Computed values

## gaseous LaBr3, name: lanthanum tribromide
r²SCAN-D4//ωB97X-D3(BJ) results
remark: not checked against measurements
IP_ad: 9.28 eV
electron affinity (vertical): 1.57 eV
AEA: 1.70 eV
anion vertical detachment energy: 1.78 eV

## gaseous CH3CH2CH2CHNH2
ωB97M-V//ωB97X-D3(BJ) results
remark: not checked against measurements
IP_ad: 5.44 eV